Calculated properties

When slip by 1/2[1-10] on (111) in GaP (space group F-43m) (in the shuffle set, with 10×10²⁰ free holes per cm³) is calculated with r2SCAN (remark: not checked against measurements), the unstable stacking energy, atoms relaxed only perpendicular to the fault plane is 1527 mJ/m², the fractional slip displacement at the energy maximum, relaxed only along the plane normal is 0.5 and the τ_max (relaxed only along the normal) is 13.36 GPa.